Calculated properties

According to r2SCAN, a single F-for-O substitution in a low-density model of amorphous InGaZnO4 at 4.75 g/cm³ (at an O site originally bonded to Ga at 1.83 Å, Zn at 2.00 Å, In at 2.06 Å) (remark: a learned potential made the glass; not checked against measurements; one site in one model) has a Fermi level, counted upwards from the conduction band minimum, at which the ion takes two electrons and parts into a neutral O vacancy and a distant ion (charge +1) of 0.34 eV.